{"compound": "amorphous HfO2 film surface with an areal OH density of 6.7/nm²", "system": "reaction O-[C6H11]* + Hf(NMe2)4 → O-Hf(NMe2)3* + [C6H11]NMe2 (Hf(NMe2)4 = tetrakis(dimethylamido)hafnium) at a full inhibitor layer of 3-hexyne (bound by hexyne + H* → C6H11*; 2.5 per nm²), 1.19 nm² cell, gas at 10 Pa", "method": "transition-state theory on HSE06-D3(BJ)//r²SCAN+rVV10", "remark": "not checked against measurements; an unconfirmed saddle; one patch of a glass that a learned potential made; with estimated vibrations", "Arrhenius activation energy of the reaction from the adsorbed state (250 °C) [eV]": 1.74, "log10 of the rate constant of the reaction from the adsorbed state in s⁻¹ (250 °C)": -7.7, "log10 of the reverse rate constant in s⁻¹ (250 °C)": -1.9, "log10 of the reaction probability per collision (250 °C)": -20.4}
{"compound": "InGaZnO4:Se (R3m, 6.25% substitution on the O site, [Se] = 3.1×10²¹ cm⁻³)", "system": "crystal with Ga and Zn in separate layers, periodic array of neutral dopants, site beside 1 Ga and 3 Zn, at the undoped r2SCAN lattice, site symmetry 3m, no spin-orbit coupling", "method": "HSE06 on r²SCAN geometries", "remark": "not checked against measurements; another form is close in energy, and other methods may prefer it", "number of free carriers per dopant in the host's bands": 0.00, "theoretical gap between the doped cell's filled and empty bands (at the sampled k-points) [eV]": 2.120}
{"compound": "O vacancy near the interface of SiO2 on the ±c polar faces of 4H-SiC", "system": "3.1 Å into the amorphous SiO2 from interface 1, the Si face, (0001), of 4H-SiC against SiO2, at a site bonded to 2 Si", "method": "r2SCAN", "remark": "one site in one model; one charge is only metastable; the same calculation in HSE06 missed its lab check", "transition level above valence band of 4H-SiC (+1/0) [eV]": -0.31}
{"compound": "amorphous In-Ga-Zn oxide (In:Ga:Zn = 2:2:1)", "system": "Zn atom (neighbours O at 2.02, 2.15, 2.18, 2.19 and 2.29 Å; H at 1.76 Å; nearest metal Ga at 3.05 Å; 1.76 Å from the defect) at interstitial H (charge -1; as H on metal; nearest metals Zn at 1.8 Å, In at 1.8 Å, Ga at 2.5 Å, Ga at 3.1 Å and In at 3.2 Å)", "method": "LAK ΔSCF on r²SCAN geometries", "remark": "not checked against measurements; a learned potential made the glass; usually not the lowest form at this charge; without the cell's charged background, about 0.2 eV higher per unit of positive charge", "core-level Zn 2p binding-energy shift (relative to its element's mean in the defect-free film) [eV]": -0.26}
{"compound": "InGaZnO4 quenched into the amorphous state at 3 K ps⁻¹", "system": "O atom (bonded to 2 In and 1 Ga; 3.88 Å from the defect) at an O vacancy (charge +2; the missing O was bonded to 2 Ga and 1 Zn; nearest metals Ga at 1.9 Å, Zn at 1.9 Å, Ga at 2.0 Å, Zn at 3.2 Å and Zn at 3.3 Å)", "method": "r2SCAN", "remark": "such values missed their lab check; a learned potential made the glass", "quadrupole coupling C_Q of ¹⁷O [MHz]": 5.38, "field-gradient asymmetry η": 0.66}
{"compound": "α-cristobalite SiO2(101) with 4.9 single silanols per nm²", "system": "reaction O-AlMe(OiPr)* + O → O-AlMe(OCMe2)* + OH (hydrogen abstraction by a radical; following O-H* + AlMe2(OiPr) → O-AlMe(OiPr)* + CH4; the grafted Al is bonded to one O and one OH of the surface), 1.63 nm² cell", "method": "rev-vdW-DF2//r²SCAN+rVV10", "remark": "not checked against measurements", "reaction energy (from the separated reactants to the separated products) [eV]": -0.53}
{"compound": "sinoite (Si2N2O)", "system": "O-site vacancy, charge +1, spin 1/2, about Cs symmetry, nucleus: O with 2 Si at 1.62 to 1.63 Å, 4.13 Å from the atom with the most spin, mean of 2 alike", "method": "r²SCAN on HSE06 geometries", "remark": "this charge is never the stable one", "quadrupole coupling eQVzz/h of ¹⁷O [MHz]": -5.22, "net spin on the atom (in its Voronoi cell) [electrons]": 0.004}
{"compound": "amorphous TiO2 film surface with an areal OH density of 4.1/nm²", "system": "tetrakis(dimethylamido)hafnium adsorbed on a full inhibitor layer of butanethiol (bound by BuSH + OH* → C4H9S* + H2O; 2.7 per nm²), 1.46 nm² cell", "method": "r²SCAN+rVV10", "remark": "not checked against measurements; one patch of a glass that a learned potential made", "molecular adsorption energy (negative if bound) [eV]": -1.91}
{"compound": "the gas-phase dissociative electron attachment e⁻ + NbFCl3 → NbFCl2⁻ + Cl", "method": "r²SCAN-D4//ωB97X-D3(BJ)", "remark": "not checked against measurements", "thermochemical threshold energy at 0 K [eV]": 2.54}
{"compound": "amorphous In-Ga-Zn oxide (In:Ga:Zn = 5:1:3)", "system": "Zn atom (bonded to 5 O; 2.30 Å from the defect) at interstitial H (charge +1; as a hydroxyl; nearest metals Zn at 2.3 Å, In at 2.6 Å, In at 2.7 Å, In at 2.8 Å and In at 2.9 Å)", "method": "HSE06 on r²SCAN geometries", "remark": "such values missed their lab check; a learned potential made the glass", "quadrupole coupling C_Q of ⁶⁷Zn [MHz]": 17.7}
{"compound": "tetragonal Si2 W1", "space_group": "I4/mmm, #139", "system": "C11b structure, in shear on (001) along [100], other stresses relaxed", "method": "RPBE", "true shear stress (at 1.4% shear strain) [GPa]": 2.75, "true shear stress (at 3.5% shear strain) [GPa]": 6.82, "true shear stress (at 7% shear strain) [GPa]": 13.2, "true shear stress (at 10.5% shear strain) [GPa]": 19.2, "true shear stress (at 14% shear strain) [GPa]": 24.7, "true shear stress (at 17.5% shear strain) [GPa]": 29.5}
{"compound": "cubic Li3 Pb1", "space_group": "Fm-3m, #225", "system": "r2SCAN structure", "method": "HSE06", "mean Fermi velocity [×10⁵ m/s]": 9.71}